{"formula": "PtNiAl3", "sg": "P3m1", "case": "neutral Al vacancy (site 1 of 9), 45-atom cell, from the pure elements", "xc": "r²SCAN+rVV10", "E_form [eV]": 3.55}
{"formula": "triclinic Ge3N4O2Si", "sg": "P1", "case": "V_{N}^0 (site 4 of 4), relative to the pure elements, supercell of 30 atoms", "xc": "r²SCAN", "E_form [eV]": 3.99}
{"formula": "tetragonal Al3B2Ru4", "sg": "P4/mmm", "case": "Al_{B}^0, relative to the pure elements, supercell of 36 atoms", "xc": "SevenNet-l3i5 (machine-learned potential)", "E_form [eV]": 1.12}
{"formula": "hexagonal CN4Nb3Ti2", "sg": "P-6m2", "case": "V_{N}^0 (next to 3 Nb and 3 Ti), relative to the pure elements, supercell of 40 atoms", "xc": "HSE06", "remark": "doubtful: it includes the strain energy of another functional's geometry", "E_form [eV]": 3.29}
{"formula": "orthorhombic AgLa2Mg4Rh", "sg": "Amm2", "case": "Ag_{i}^0, relative to the pure elements, supercell of 32 atoms", "xc": "HSE06", "remark": "doubtful: it includes the strain energy of another functional's geometry", "E_form [eV]": 0.52}
{"formula": "trigonal O6Ta2V", "sg": "P-31m", "case": "H_{i}^0, relative to the pure elements, supercell of 27 atoms", "xc": "WC", "remark": "doubtful: it includes the strain energy of another functional's geometry", "E_form [eV]": 0.50}
{"formula": "orthorhombic CGaTi3", "sg": "Cmmm", "case": "V_{C}^0, relative to the pure elements, supercell of 30 atoms", "xc": "BEEF-vdW", "remark": "doubtful: it includes the strain energy of another functional's geometry", "E_form [eV]": 2.23}
{"formula": "Ti2TaMo6", "sg": "C2/m", "case": "neutral Mo vacancy (14-fold site), 27-atom cell, from the pure elements", "xc": "LDA", "remark": "doubtful: it includes the strain energy of another functional's geometry", "E_form [eV]": 4.07}
{"formula": "tetragonal MnPdPt14", "sg": "P4/mmm", "case": "V_{Pt}^0 (site 4 of 5), relative to the pure elements, supercell of 32 atoms", "xc": "BEEF-vdW", "remark": "doubtful: it includes the strain energy of another functional's geometry", "E_form [eV]": 0.80}
{"formula": "Sc2IrBiO8", "sg": "Cmmm", "case": "neutral O vacancy (next to 1 Bi, 1 Ir and 1 Sc), 24-atom cell, from the pure elements", "xc": "SevenNet-l3i5 (machine-learned potential)", "remark": "not the ground state", "E_form [eV]": 2.00}
{"formula": "Zr8C4O3", "sg": "C2/m", "case": "neutral Zr vacancy (next to 3 C and 2 O), 30-atom cell, from the pure elements", "xc": "r²SCAN+SOC", "remark": "doubtful: it includes the strain energy of another functional's geometry", "E_form [eV]": 3.59}
{"formula": "hexagonal Ba2CuPtSb2", "sg": "P-6m2", "case": "V_{Sb}^0 (next to 3 Cu), relative to the pure elements, supercell of 24 atoms", "xc": "r²SCAN+SOC", "remark": "doubtful: it includes the strain energy of another functional's geometry", "E_form [eV]": 3.16}
{"formula": "tetragonal CuGaTa4", "sg": "I422", "case": "Ta_{Ga}^0, relative to the pure elements, supercell of 24 atoms", "xc": "PBEsol", "E_form [eV]": 2.83}
{"formula": "monoclinic F11NaTiZr2", "sg": "C2/m", "case": "V_{F}^0 (site 2 of 5), relative to the pure elements, supercell of 30 atoms", "xc": "PBEsol", "E_form [eV]": 5.81}
{"formula": "orthorhombic AgCo2Sc5", "sg": "Fmmm", "case": "Ag_{Co}^0, relative to the pure elements, supercell of 32 atoms", "xc": "r²SCAN", "E_form [eV]": 0.27}
{"formula": "Y6Zn5Sn", "sg": "Immm", "case": "neutral Y vacancy (next to 2 Sn, 6 Y and 6 Zn), 24-atom cell, from the pure elements", "xc": "PET-MAD-S 1.6 (machine-learned potential)", "E_form [eV]": 2.06}